Computed values

Within r²SCAN+rVV10, a film of Pd(111) on HgCdO2(100) is found to have a minimum atom–atom distance between film and substrate of 2.09 Å and an interface dipole Δ of 0.501 eV.
a film of TiN(100) on CaIn2P2(0001) was studied in r²SCAN+rVV10, where its minimum atom–atom distance between film and substrate equals 2.36 Å and its interface dipole Δ equals -1.71 eV.
a film of TiO2(100) [P42/mnm] on trigonal GeO2(10-11) was studied in r²SCAN+rVV10, where its minimum atom–atom distance between film and substrate equals 1.77 Å.
Pm-3m HoMg(110) on Pnnm RuAs2(010) was studied in r²SCAN+rVV10, where its minimum atom–atom distance between film and substrate equals 2.56 Å and its interface dipole Δ equals -1.19 eV.
a film of PtCoO2(0001) on K3P(0001) was studied in r²SCAN+rVV10, where its minimum atom–atom distance between film and substrate equals 2.23 Å and its interface dipole Δ equals 3.96 eV.
a film of Al(100) on Mg2NF(001) was studied in r²SCAN+rVV10, where its minimum atom–atom distance between film and substrate equals 1.93 Å and its interface dipole Δ equals 1.62 eV.
Pm-3m ScAl3(100) on R3m GeTe(11-20) was studied in r²SCAN+rVV10, where its minimum atom–atom distance between film and substrate equals 2.56 Å and its interface dipole Δ equals -0.646 eV.
I4/mcm Ta2Ni(110) on Fd-3m C(111) was studied in r²SCAN+rVV10, where its minimum atom–atom distance between film and substrate equals 2.30 Å.
Within r²SCAN+rVV10, a film of ScPt(110) on Ga2Se3(010) is found to have a minimum atom–atom distance between film and substrate of 2.42 Å and an interface dipole Δ of -0.522 eV.
Within r²SCAN+rVV10, Pm-3m LiTl(100) on P21/m In6S7(001) is found to have a minimum atom–atom distance between film and substrate of 2.35 Å and an interface dipole Δ of -2.07 eV.
Within r²SCAN+rVV10, Fm-3m Cu(100) on I41/a CaWO4(001) is found to have a minimum atom–atom distance between film and substrate of 2.09 Å and an interface dipole Δ of 0.804 eV.
Within r²SCAN+rVV10, a film of Al(111) on RbTbS2(10-14) is found to have a minimum atom–atom distance between film and substrate of 2.36 Å and an interface dipole Δ of 1.24 eV.
Within r²SCAN+rVV10, a film of TiAl3(101) on GeS(100) is found to have a minimum atom–atom distance between film and substrate of 2.35 Å and an interface dipole Δ of 0.0988 eV.
a film of Mg(10-10) on Cu2ZnGeS4(103), lattice match 3 was studied in r²SCAN+rVV10, where its minimum atom–atom distance between film and substrate equals 2.40 Å and its interface dipole Δ equals -0.984 eV.
a film of VP(10-10) on LiO(10-12) was studied in r²SCAN+rVV10, where its minimum atom–atom distance between film and substrate equals 1.59 Å and its interface dipole Δ equals 2.00 eV.
a film of AuSn(10-11) on Ba2OTe(001) was studied in r²SCAN+rVV10, where its minimum atom–atom distance between film and substrate equals 2.70 Å and its interface dipole Δ equals 1.65 eV.
a film of Pt(110) on AlP(110) was studied in r²SCAN+rVV10, where its minimum atom–atom distance between film and substrate equals 2.20 Å and its interface dipole Δ equals 0.628 eV.
Within r²SCAN+rVV10, P-3m1 CaMg2As2(0001) on Fd-3m Si(111) is found to have a minimum atom–atom distance between film and substrate of 2.48 Å.
P-3m1 Co2AlSi2(01-11) on Fm-3m PbS(100) was studied in r²SCAN+rVV10, where its minimum atom–atom distance between film and substrate equals 2.23 Å and its interface dipole Δ equals 0.764 eV.
Within r²SCAN+rVV10, P6/mmm ScB2(10-11) on P3121 GaAsO4(01-12) is found to have a minimum atom–atom distance between film and substrate of 1.37 Å.
a film of Cu(100) on LiF(100) was studied in r²SCAN+rVV10, where its minimum atom–atom distance between film and substrate equals 2.66 Å and its interface dipole Δ equals 0.986 eV.
Within r²SCAN+rVV10, P63/mmc Sr(0001) on Cm AlGa3N4(010) [wurtzite (11-20)] is found to have a minimum atom–atom distance between film and substrate of 2.37 Å and an interface dipole Δ of -1.70 eV.
P-6m2 TaN(10-10) on Fm-3m SrTe(100) was studied in r²SCAN+rVV10, where its minimum atom–atom distance between film and substrate equals 3.06 Å and its interface dipole Δ equals 1.01 eV.
a film of TaNi2(001) on BaNiF6(10-10) was studied in r²SCAN+rVV10, where its minimum atom–atom distance between film and substrate equals 1.83 Å and its interface dipole Δ equals -1.91 eV.